Calculated properties

## K2TaNbO6 (space group Fm-3m, No. 225)
DFT (LDA) results
remark: doubtful
total energy with respect to the Cm structure: 0.580 meV per atom

## CuZr (space group Cmcm)
DFT-r2SCAN results
remark: doubtful: it includes the strain energy of another functional's geometry
total energy with respect to the Cm structure: 6.89 meV per atom

## Au2SnBi (space group R-3m, No. 166)
rMS-RPBEl results
remark: doubtful: it includes the strain energy of another functional's geometry
total energy with respect to the Cm structure: 60.72 meV per atom

## digallium tetrabromide (GaBr2) (space group C2/m, No. 12)
DFT-HSE06 results
remark: doubtful: it includes the strain energy of another functional's geometry
total energy with respect to the Cm structure: -22.74 meV per atom